We ran r²SCAN on magnesiotaaffeite-2N'2S (Al<sub>8</sub>BeMg<sub>3</sub>O<sub>16</sub>) and found that its max. phonon frequency is 986 1/cm, its phonon band centre is 490 1/cm, its Debye temperature from the first moment of the phonon density of states is 939 K, its width of the widest forbidden frequency range between phonon bands is 40 1/cm, its zero-point vibrational energy is 91.1 meV per atom and its c<sub>V</sub>(298 K) is 0.808 kJ/(kg K).
When TiNb3O6 (R-3) is calculated with r²SCAN+U, the max. phonon frequency is 753 1/cm, the highest LO phonon frequency at Γ is 753 1/cm, the phonon band centre is 368 1/cm, the Debye temperature from the first moment of the phonon density of states is 706 K, the width of the widest forbidden frequency range between phonon bands is 38 1/cm and the zero-point vibrational energy is 68.4 meV per atom.
When GdBaCl<sub>5</sub> (C2/c, monoclinic) is calculated with r²SCAN+rVV10, the max. phonon frequency is 286 1/cm, the highest LO phonon frequency at Γ is 284 1/cm, the phonon band centre is 147 1/cm, the Debye temperature from the first moment of the phonon density of states is 282 K, the width of the widest forbidden frequency range between phonon bands is 0 1/cm and the zero-point vibrational energy is 27.3 meV per atom.
We ran r²SCAN+U on Co<sub>3</sub>TeO<sub>8</sub> (P6<sub>3</sub>mc, hexagonal) and found that its max. phonon frequency is 755 1/cm, its phonon band centre is 448 1/cm, its Debye temperature from the first moment of the phonon density of states is 859 K, its width of the widest forbidden frequency range between phonon bands is 26 1/cm, its zero-point vibrational energy is 83.3 meV per atom and its c<sub>V</sub>(298 K) is 0.469 kJ/(kg K).
When WDyO<sub>4</sub>Cl (C2/m, monoclinic) is calculated with r²SCAN, the max. phonon frequency is 1013 1/cm, the highest LO phonon frequency at Γ is 1008 1/cm, the phonon band centre is 330 1/cm, the Debye temperature from the first moment of the phonon density of states is 634 K, the width of the widest forbidden frequency range between phonon bands is 378 1/cm and the zero-point vibrational energy is 61.4 meV per atom.
We ran r²SCAN+U on FeSrBaO<sub>4</sub> (Cmcm, orthorhombic) (remark: has imaginary modes; may be too low, without LO-TO splitting) and found that its max. phonon frequency is 543 1/cm.
In experiments on MgB2 (P6/mmm), the Debye temperature is 750 K (AlB2 type, calorimetric, specific heat). We ran r²SCAN on AlB2-type MgB2 (P6/mmm) and found that its max. phonon frequency is 817 1/cm, its phonon band centre is 486 1/cm, its Debye temperature from the first moment of the phonon density of states is 932 K, its width of the widest forbidden frequency range between phonon bands is 0 1/cm, its zero-point vibrational energy is 90.3 meV per atom and its c<sub>V</sub>(298 K) is 1.05 kJ/(kg K).
We ran r²SCAN+U+rVV10 on N<sub>2</sub>H<sub>7</sub>VO<sub>5</sub>P (P2<sub>1</sub>, monoclinic) and found that its max. phonon frequency is 3502 1/cm, its highest LO phonon frequency at Γ is 3502 1/cm, its phonon band centre is 1054 1/cm, its Debye temperature from the first moment of the phonon density of states is 2021 K, its width of the widest forbidden frequency range between phonon bands is 1323 1/cm and its zero-point vibrational energy is 195.9 meV per atom.
When Fe(C<sub>4</sub>H<sub>4</sub>N<sub>8</sub>)(SCN)<sub>2</sub>·2H<sub>2</sub>O (P-1, triclinic) is calculated with r²SCAN+rVV10, the max. phonon frequency is 3414 1/cm, the highest LO phonon frequency at Γ is 3414 1/cm, the phonon band centre is 943 1/cm, the Debye temperature from the first moment of the phonon density of states is 1809 K, the width of the widest forbidden frequency range between phonon bands is 1071 1/cm and the zero-point vibrational energy is 175.4 meV per atom.
When FeSbTe (P2<sub>1</sub>/c, monoclinic) is calculated with r²SCAN (remark: may be too low, without LO-TO splitting), the max. phonon frequency is 267 1/cm.
We ran r²SCAN on Ba3In2(PO4)4 (P21/c) and found that its max. phonon frequency is 1131 1/cm, its highest LO phonon frequency at Γ is 1131 1/cm, its phonon band centre is 443 1/cm, its Debye temperature from the first moment of the phonon density of states is 850 K, its width of the widest forbidden frequency range between phonon bands is 301 1/cm and its zero-point vibrational energy is 82.4 meV per atom.
When CaPdTe (P63/mmc) is calculated with r²SCAN (remark: has imaginary modes; may be too low, without LO-TO splitting), the max. phonon frequency is 226 1/cm.
When VMg<sub>4</sub>O<sub>5</sub> (I4/m, tetragonal) is calculated with r²SCAN+U, the max. phonon frequency is 684 1/cm, the phonon band centre is 388 1/cm, the Debye temperature from the first moment of the phonon density of states is 745 K, the width of the widest forbidden frequency range between phonon bands is 0 1/cm, the zero-point vibrational energy is 72.2 meV per atom and the c<sub>V</sub>(298 K) is 0.815 kJ/(kg K).
When α-Hg<sub>3</sub>S<sub>2</sub>Cl<sub>2</sub> is calculated with r²SCAN+rVV10, the max. phonon frequency is 321 1/cm, the highest LO phonon frequency at Γ is 321 1/cm, the phonon band centre is 142 1/cm, the Debye temperature from the first moment of the phonon density of states is 272 K, the width of the widest forbidden frequency range between phonon bands is 98 1/cm and the zero-point vibrational energy is 26.4 meV per atom.
When cesium titanium trichloride (C2/m, monoclinic) is calculated with r²SCAN+U+rVV10 (remark: may be too low, without LO-TO splitting), the max. phonon frequency is 319 1/cm.
We ran r²SCAN on hexagonal ZrO (P-62m) (remark: may be too low, without LO-TO splitting) and found that its max. phonon frequency is 533 1/cm.